Computed values

Zn/Si co-substituted AlN in the layered hexagonal phase, kept flat, with cation-site fractions of 16.7% and 16.7%, respectively, clamped to the wurtzite phase's (0001) plane at +2% biaxial strain, one quasi-random Al32Zn8Si8N48 cell; PBEsol (remark: not checked against measurements); relative energy with respect to the wurtzite film: 343.3 meV per formula unit
SiO2 on (11-20) 4H-SiC, C atom (bonded to 4 Si at 1.86 to 1.90 Å; 3.2 Å from the defect's centre; 6.8 Å into the 4H-SiC from the other interface) at Si on C's site (charge 0; 6.8 Å into the 4H-SiC from the interface) in a stack; r2SCAN ΔSCF on HSE06 geometries (remark: atoms' shifts narrowly missed their lab check; one small model of the interface); C 1s XPS chemical shift from the mean binding energy in the defect-free 4H-SiC interior: -0.01 eV